Crystal & Symmetry & System & Theory & Result \\
\hline
MoSeTe & P-3m1 & sheet, 4 layers & PBE+D3(BJ) & CBM depth below vacuum 3.69 eV \\
SiO₂ & C2, monoclinic & neutral Si monovacancy (V_Si) (site 1 of 3), 24 atoms per supercell & LDA & net spin magnetization integrated over the cell 4 μ_B; maximum local spin moment 0.600 μ_B \\